Relaxed structures from a DFT study of these cases:
- bulk wurtzite ZnO; stress-free
- bulk fcc Ag; stress-free
- a shorted capacitor of wurtzite ZnO (0001) between Ag(111) electrodes; 8 cation planes thick, fcc Ag strained to fit the film, abrupt single-domain model

They can include metastable forms, forms that only their symmetry keeps from distorting, and reference structures, such as a clean host or a free molecule. Many lattices were held, and may come from another functional. Learned potentials proposed many of the starting structures, and made any amorphous part.

A periodic stack of film and electrode (20 Ag, 24 O and 24 Zn atoms), relaxed in r2SCAN+rVV10 with its third lattice vector free:
68
Lattice="0 5.5898 0 -4.8409 2.7949 0 -1.6938 -0.7771 33.0382" pbc="T T T"
O -4.736 2.745 1.939
O -1.512 2.745 1.934
O -3.125 5.536 1.939
Zn -1.51 0.882 2.552
Zn -3.123 3.675 2.558
Zn -4.738 6.47 2.552
O -1.515 0.877 4.531
O -3.128 3.672 4.535
O -4.743 6.467 4.531
Zn -4.743 2.739 5.15
Zn -1.514 2.738 5.151
Zn -3.128 5.535 5.15
O -4.744 2.754 7.129
O -1.517 2.753 7.13
O -3.13 5.548 7.129
Zn -1.517 0.891 7.75
Zn -3.131 3.686 7.749
Zn -4.745 6.481 7.746
O -1.514 0.887 9.729
O -3.128 3.682 9.729
O -4.742 6.477 9.724
Zn -4.742 2.748 10.345
Zn -1.513 2.752 10.345
Zn -3.131 5.547 10.346
O -4.729 2.738 12.325
O -1.497 2.746 12.325
O -3.121 5.541 12.325
Zn -1.501 0.879 12.933
Zn -3.115 3.675 12.933
Zn -4.729 6.47 12.962
O -1.506 0.878 14.909
O -3.121 3.673 14.91
O -4.734 6.467 14.951
Zn -1.523 2.732 15.54
Zn -4.733 2.758 15.54
Zn -3.104 5.528 15.54
O -1.536 2.73 17.522
O -4.743 2.767 17.523
O -3.109 5.526 17.523
Zn -4.744 6.47 18.033
Zn -1.518 0.879 18.269
Zn -3.13 3.675 18.272
Ag -2.331 2.286 20.545
Ag -4.746 3.692 20.549
Ag -2.321 5.076 20.544
Ag -4.746 6.481 20.676
Ag -1.479 0.894 22.985
Ag -3.899 2.299 23.026
Ag -1.484 3.689 23.037
Ag -3.897 5.08 23.031
Ag -3.072 0.899 25.429
Ag -5.497 2.301 25.43
Ag -3.077 3.693 25.444
Ag -5.498 5.091 25.432
Ag -2.248 2.298 27.845
Ag -4.664 3.721 27.842
Ag -2.227 5.099 27.844
Ag -4.661 6.502 27.827
Ag -3.882 2.338 30.196
Ag -3.819 5.138 30.201
Ag -6.272 6.472 30.203
Ag -6.268 3.715 30.272
O -4.825 2.896 32.346
O -6.43 5.683 32.388
O -3.201 5.687 32.384
Zn -6.43 1.959 33
Zn -3.21 1.963 32.995
Zn -4.817 4.753 33
